* amorphous Ru46W28N26 with one W atom replaced by Zr, average over sites: r²SCAN (remark: not checked against measurements; a learned potential made the glass; only 2 sites gave a value; sites were chosen for an easy hop of the host's atom) binding energy with an adjacent tungsten vacancy, positive when binding is favorable -0.10 eV, energy barrier for hopping into an adjacent W vacancy 0.66 eV, vacancy-hop activation energy relative to W self-diffusion (migration barrier difference minus binding energy) -0.54 eV
* amorphous W39Si23N38 with one W atom replaced by Y, average over sites: r²SCAN (remark: not checked against measurements; a learned potential made the glass; some hops don't start from their lowest state; some hops differ from the host atom's; only 2 sites gave a value; sites were chosen for an easy hop of the host's atom) binding energy with an adjacent tungsten vacancy, positive when binding is favorable -0.16 eV, vacancy-hop activation energy relative to W self-diffusion (migration barrier difference minus binding energy) -0.58 eV
* Re on W's site in amorphous W36Si14N50, mean over sites: RPBE on r²SCAN geometries (remark: not checked against measurements; a learned potential made the glass; sites were chosen for an easy hop of the host's atom) binding energy with an adjacent tungsten vacancy, positive when binding is favorable -0.47 eV